First-principles data

We ran LAK on NbAu3Zn2 (space group P4/mmm) and found that its density of states within about 0.2 eV of the Fermi level is 0.382 states/eV per atom.
We ran HSE06+BSE on Cs2ScAgCl6 (space group Fm-3m) and found that its binding energy of the lowest direct exciton is 1.300 eV, its energy of the lowest bright exciton is 3.913 eV and its refractive index at 589 nm with excitons is 1.897.
We ran WC on orthorhombic yttrium chromite (remark: not the ground state) and found that its net moment is 0.60 μB/atom.
We ran HSE06 on TaSn2PtTe8 (space group P3m1) and found that its density of states within about 0.4 eV of the Fermi level is 0.395 states/eV per atom.
When TiV2W (space group Immm) (-3% biaxial strain in the (100) plane, other dimensions held) is calculated with HSE06, the density of states within about 0.2 eV of the Fermi level is 0.935 states/eV per atom, the mean Fermi velocity is 4.144 10⁵ m/s, the energy relative to the unstrained cell is 38.56 meV/atom and the mean in-plane stress, positive in tension is -15.28 GPa.
When C6H21AlN3P (space group Cc) is calculated with rVV10, the theoretical smallest direct gap is 4.279 eV.
When Ba2SiO2S2 (space group P21/m) is calculated with mBJ, the theoretical band gap is 4.44 eV.
We ran r2SCAN on BaCaRh4In2 (space group P2/m) and found that its density of states within about 0.2 eV of the Fermi level is 0.705 states/eV per atom.
We ran HSE06 on HfZr2Pt4Bi4 (space group I-42m) (in the unit cell of HfZr2Pt4Sb4) and found that its theoretical band gap is 0.79 eV.
We ran HSE06 on SnZn4Te5 (space group R-3m) and found that its density of states within about 0.2 eV of the Fermi level is 0.098 states/eV per atom.
When HgTlN3O6 (space group R3) is calculated with vdW-DF-cx (remark: doubtful), the hole mass (harmonic mean over directions) is 1.458 m_e.
When HfFeAl5 (space group P4/mmm) (at a pressure of 10 GPa) is calculated with PBEsol+DMFT, the largest lasting moment of a d shell in the paramagnet is 0.168 μB, the largest instantaneous moment of a d shell is 1.593 μB and the mass enhancement of the quasiparticles is 1.159.